DFT results

With MACE-MPA-0 (machine-learned potential), we obtain for Al$_3$B$_3$As$_4$Sb$_2$ in #156 a minimum optical phonon frequency ω$_{min}$ at the Γ point (imaginary modes negative) of 34.22 cm^-1.